First-principles data

K1 O3 Ta1 [#62] by r2SCAN → net spin moment 0.00 μB per atom
Lu7BiTa8O32 [C2] by r2SCANh → net spin moment 0.00 μB per atom
Ge2 Se3 [#166] by vdW-DF-cx → net spin moment 0.00 μB per atom
Bi2 I1 O4 Tm1 [#123] by r2SCAN (remark: 4f moments left out) → net spin moment 0.00 μB per atom
GeO2 [P-31m] by r2SCAN → net spin moment 0.00 μB per atom
Hg1 In4 P4 S1 [#160] by r2SCAN+rVV10 → net spin moment 0.00 μB per atom
O8 Se8 Th1 Zr7 [#146] by r2SCANh → net spin moment 0.00 μB per atom
Ag2 Ga1 In1 Se4 [#82] by HSE06+D3 → net spin moment 0.00 μB per atom
Ni1 O6 Ta2 [#2] by r2SCAN+U (remark: the magnetic order is undecided) → net spin moment 0.22 μB per atom
Ca1 Fe1 Na1 O6 Re1 [#4] by r2SCAN → net spin moment 0.40 μB per atom
Ba1 Bi1 Sn2 [#8] by r2SCAN → net spin moment 0.00 μB per atom
As3 Se2 [#166] by rev-vdW-DF2 → net spin moment 0.00 μB per atom